DFT results

Crystal, Space group, System, Theory, Remark, Summed spin population Σρ(Al) [electrons], Summed spin population Σρ(F) [electrons], Summed spin population Σρ(O) [electrons], Summed spin population Σρ(Y) [electrons]
alpha-aluminum(III) oxide, "R-3c, rhombohedral", "F_O–Y_Al, charge state 0, total spin 1/2, approximate point group C1", PBEsol on HSE06 geometries, this charge is never the stable one, 0.33, 0.11, 0.27, 0.29